Q: What does r²SCAN give for (111) cleavage through a layer of substitutional Bi on Cu sites in Cu [Fm$\bar{3}$m] (Γ_Bi = 2.01 nm⁻² (1 per 9 primitive 2D cells), cell charge q = 0, cut between atomic planes spaced by 2.06 Å, post-cleavage state with Bi on the geometry-optimized surface)?
A: The partial charge on bismuth from Bader analysis is 0.07 e, the shortest bismuth-copper distance is 2.742 Å and the vertical position of Bi with respect to the outermost host atom (positive outward) is 1.00 Å.

Q: What does LAK on r2SCAN geometries give for an In atom (bonded to 5 O; to 4 O without the defect; 2.83 Å from the defect) at interstitial H (charge +1; as a hydroxyl; nearest metals In at 2.5 Å, Zn at 2.5 Å, In at 2.6 Å, In at 2.8 Å and In at 3.0 Å) in amorphous In-Ga-Zn-O (In:Ga:Zn = 4:1:1) (remark: such values missed their lab check, which had only other elements; a learned potential made the glass)?
A: The C_Q (e²qQ/h) of ¹¹⁵In is -268 MHz.

Task: estimate the r²SCAN result for N on Si's site near the interface of SiO2 on Si(001) (model 2) (0.8 Å into the amorphous SiO2 from interface 1) (remark: one site in one model; includes a wider rearrangement of the stack; its rebonding leaves an atom further out short of a bond; its depth differs with its charge; the same calculation in HSE06 missed its lab check).
Answer: trap energy E$_T$ − E$_V$ for the +1/-1 transition, referenced to the Si valence band 0.65 eV

Task: estimate the PBE0-D3(BJ)//ωB97X-D3(BJ) result for the reactant complex of the gas-phase insertion MoBr4 + SiH2 → Mo(SiH2Br)Br3 (triplet) (remark: not checked against measurements).
Answer: enthalpy at 298 K with respect to the infinitely separated reactants -119.8 kJ/mol

Q: What does PBEsol with a finer k-mesh on r2SCAN+rVV10 geometries give for a polar orthorhombic Hf$_{0.5}$Zr$_{0.5}$O$_2$(111) thin film (space group Pca2_1) with iridium (111) top and bottom electrodes shorted together (6 cation planes thick, ordered alloy, fcc Ir strained to fit the film, abrupt single-domain model, polarization counted from cubic fluorite, with 1/2 O removed and 1/2 F added for each outermost cation at its top interface) (remark: not checked against measurements)?
A: The energy per unit area for upward polarization relative to downward is -0.06 J/m².

Task: estimate the GGA-PBEsol result for layered hexagonal (held flat) AlN with Ca on 8.33% of the cation sites and Hf on 8.33% of the cation sites (clamped to the wurtzite phase's (0001) plane at +1% biaxial strain, one quasi-random Al40Ca4Hf4N48 cell) (remark: not checked against measurements).
Answer: energy relative to the wz film 256.8 meV per formula unit

Q: What does transition-state theory on HSE06-D3(BJ)//r2SCAN+rVV10 with a ωB97M-V cluster correction give for the etch step (*Ge)(*GeH)GeBr2 → the surface without it + GeBr2(g) (GeBr2 leaving; once the site has reacted with 1 HBr) on Ge(110), with one H on each top Ge atom (1.36 nm² cell) (remark: r2SCAN+rVV10 missed its lab check on barriers)?
A: The log₁₀[k(25 °C)/s⁻¹] for the barrier-crossing step is -5.8, the log₁₀[k(250 °C)/s⁻¹] for the barrier-crossing step is 2.8 and the log₁₀[k(600 °C)/s⁻¹] for the barrier-crossing step is 7.4.

Q: What does r2SCAN on r2SCAN+rVV10 geometries give for intact adsorbed SiH3 on pristine Ir(111) (adsorbate coverage of 0.98 per nm²) (remark: at best metastable, as a reacted form is lower)?
A: The work function with the adsorbate present is 5.64 eV.

Q: What does r2SCAN+rVV10 give for AlN(0001), with NH2 on three in four of the top Al atoms and NH3 on the rest, after adsorbing 4.0 HCl per nm² (1.00 nm² cell) (remark: the polar slab has an unscreened field)?
A: The q_Al from Bader analysis before modification, averaged over surface Al that will bond to 1 added Cl is 2.50 e, the avg. Bader partial charge, surface Al carrying 1 added Cl, after modification is 2.49 e, the ⟨d(Al–N)⟩ of the intact back bonds before modification for surface Al bonded to 1 of the added Cl atoms is 1.898 Å and the mean bond distance from surface Al carrying 1 added Cl to its back-bonded N neighbours, intact bonds, after modification is 1.879 Å.

Q: What does r2SCAN+rVV10 give for a bilayer of GaSe-type Ga2SSe (Se-Ga-Ga-S from the bottom) on GaSe-type Ga2SSe (S-Ga-Ga-Se from the bottom) with its upper layer shifted 5/6 of the cell's long diagonal from AbbA AccA stacking (sites lettered from the bottom, anions in capitals, AbbA BaaB is at 1/3) (remark: not checked against measurements)?
A: The relative energy with respect to AbbA BaaB stacking is 39.51 meV per unit cell and the vertical separation between the closest atomic planes of neighboring layers is 3.689 Å.

Task: estimate the r2SCAN molecular dynamics result for the recoil ejection of F from the surface of initially bare Mo(110), then modified (added F: 4.8 per nm²) (kick along the outward normal to the F atom, which has 3 F-Mo bonds to the surface and is outermost, 0.84 nm² cell at 0 K, one trajectory after a recoil of 5.613 eV) (remark: the fragment may still share charge with the slab where its flight was stopped).
Answer: kinetic energy of the fluorine atom's motion normal to the surface at 7.32 fs into the trajectory 4.77 eV, kinetic energy of the fluorine atom's motion normal to the surface at 15.6 fs into the trajectory 3.43 eV, kinetic energy of the fluorine atom's motion normal to the surface at 23.72 fs into the trajectory 2.49 eV, kinetic energy of the fluorine atom's motion normal to the surface at 35.4 fs into the trajectory 1.68 eV, kinetic energy of the fluorine atom's motion normal to the surface at 49.33 fs into the trajectory 1.28 eV and kinetic energy of the fluorine atom's motion normal to the surface at 62.14 fs into the trajectory 1.14 eV

Q: What does DD-PBE0 on HSE06 geometries give for copper on the yttrium site ($\mathrm{Cu_{Y}}$) in C-type Y$_2$O$_3$ (charge +1, spin 1/2, on the Y site with 6 O at a mean 2.28 Å, about C1 symmetry, nucleus: Y with 6 O at 2.20 to 2.29 Å, 2.27 Å from the atom with the most spin)?
A: The N↑ − N↓ in the atom's Voronoi cell is -0.011 electrons.

Task: estimate the RPBE+D4 result for Th diffusion along the coincidence interface of Ir(111) with two sheets of graphene (matched at 13:16 surface cells, rotated by 13.9°, graphene strained by -0.5% and -0.5%) (remark: the same calculation in r2SCAN missed its lab check; an idealized interface; its electronic state is unsure; its dispersion energy is unsure).
Answer: migration energy of the substitutional thorium–iridium vacancy complex along [$\bar{1}$01] 2.44 eV, migration energy of the substitutional thorium–iridium vacancy complex along [1$\bar{2}$1] 2.44 eV, activation energy for migration of the Th interstitial or interstitialcy along [$\bar{1}$01] 2.49 eV and activation energy for migration of the Th interstitial or interstitialcy along [1$\bar{2}$1] 2.49 eV

Task: estimate the PBEsol ΔSCF on HSE06 geometries result for a Si atom (bonded to 4 O at 1.58 to 1.80 Å; 3.1 Å from the defect's centre; 3.8 Å into the amorphous SiO2 from the interface) at an O vacancy (charge +2; 2.0 Å into the amorphous SiO2 from the interface) in a stack of monoclinic HfO2(001) on amorphous SiO2 (remark: atoms' shifts narrowly missed their lab check; one small model of the interface; atoms move off their sites; the frozen core made Si's shifts 12% too large in test molecules).
Answer: change in the same atom's Si 2p binding energy on introducing the defect 1.79 eV, contribution of initial-state effects to the silicon 2p XPS shift compared with the same atom without the defect 1.80 eV and final-state (screening) contribution to the Si 2p binding energy shift relative to the same atom in the defect-free structure -0.01 eV

Q: What does rev-vdW-DF2//r2SCAN+rVV10 give for the reaction Si-H* + ZrCp(NMe2)3 → Si-Zr(C5H5)(NMe2)2* + HNMe2 (ligand exchange on a hydrogen-ended surface) on hydrogen-terminated (100) surface of Si$_{0.5}$Ge$_{0.5}$ (2×1 reconstruction, one H per dimer atom) (lateral cell area of 1.22 nm²) (remark: not checked against measurements; one random arrangement of the alloy)?
A: The adsorption energy before reaction, E(adsorbed) − E(separated) is -0.62 eV, the reaction energy after desorption of the gaseous product, relative to the separated reactants is -0.25 eV, the energy of reaction from isolated reactants to adsorbed products, before any product desorbs is -0.62 eV and the desorption energy of the gaseous product is 0.37 eV.

Q: What does r²SCAN give for one Br atom captured by the Al monovacancy in TiAlN$_2$ [I4$_1$/amd] (Br next to 6 N, 3 Ti and 1 Al, with one Ti shifted from its own site onto an Al site) (remark: not checked against measurements; the small cell strains the interstitial, raising its energy; the lone vacancy reconstructs, with one Ti atom moved from its own site to a site of Al)?
A: The vacancy trapping energy of interstitial bromine neglecting zero-point energy (positive when trapping is favorable) is 2.13 eV and the E$_b$ of interstitial Br to the vacancy (with ZPE, E$_b$ > 0 for attraction) is 2.13 eV.